Compound & System & Theory & Remark & Result \\
\hline
amorphous In2O3 & In atom (bonded to 5 O at 2.08 to 2.36 Å), quenched sample no. 7, free of defects & r2SCAN with semicore states & such values missed their lab check, which had only other elements; a learned potential made the glass & C_Q (e²qQ/h) of ¹¹⁵In 263 MHz \\
non-crystalline In-Ga oxide of metal composition In:Ga = 3:1 & In atom (bonded to 5 O at 2.08 to 2.28 Å), quenched sample no. 8, free of defects & r2SCAN with semicore states & such values missed their lab check, which had only other elements; a learned potential made the glass & C_Q (e²qQ/h) of ¹¹⁵In -279 MHz \\
amorphous In-Ga oxide (In:Ga = 2:1) & In atom (bonded to 6 O at 2.07 to 2.42 Å), defect-free, quenched sample 5 & LAK on r2SCAN geometries & such values missed their lab check, which had only other elements; a learned potential made the glass & C_Q (e²qQ/h) of ¹¹⁵In 169 MHz \\
non-crystalline In-Zn oxide of metal composition In:Zn = 2:1 & In atom (neighbours O at 2.02, 2.27, 2.27 and 2.30 Å; H at 1.77 Å; nearest metal In at 3.01 Å; 1.77 Å from the defect) at an O vacancy holding one H (charge -1; as H on metal; the missing O was bonded to 3 In and 1 Zn; nearest metals In at 1.8 Å, In at 2.3 Å, Zn at 2.7 Å, In at 3.7 Å and In at 3.8 Å) & r²SCAN & such values missed their lab check, which had only other elements; a learned potential made the glass; it may ionize in a larger cell; metals trap two of the electrons, and in HSE06 such forms are almost never as stable as charge +1 & C_Q (e²qQ/h) of ¹¹⁵In -438 MHz; electric field gradient asymmetry parameter 0.29 \\